Within PW91, a (001)-oriented orthorhombic NaO<sub>4</sub>Cl surface (Cmcm) (10.7 Å thick film) (remark: doubtful: it includes the strain energy of another functional's geometry) is found to have a specific surface energy of 0.16 J m-2.
a (110)-oriented B2 CoTi surface (Pm-3m) (4.2 Å thick film) was studied in MEAM (force field), where its specific surface energy equals 2.53 J m-2.
The (11-20) surface of PbCdSSe (R3m) (6.0 Å film) was studied in DFT-PBE (remark: doubtful: it includes the strain energy of another functional's geometry), where its specific surface energy equals 0.18 J m-2.
a (11-20)-oriented IrNi<sub>3</sub> surface (R-3m) (5.2 Å thick film) was studied in r2SCAN+rVV10 (remark: doubtful: it includes the strain energy of another functional's geometry), where its specific surface energy equals 2.89 J m-2.